With vdW-DF-cx, we obtain for AlSeCl (space group P1̄) a calculated band gap of 3.45 eV.